| crystal | symmetry | system | theory | mean density of states in a window of roughly ±0.4 eV centred on E_F [states/eV per atom] |
|---|---|---|---|---|
| Hf2TaMoSi2 | Pmn21 | - | optB86b-vdW | 0.304 |
| C3 Mo1 Nb1 Ta4 | P3m1 | neutral Ta vacancy (site 1 of 4), supercell size: 36 atoms | OFR2 | 0.389 |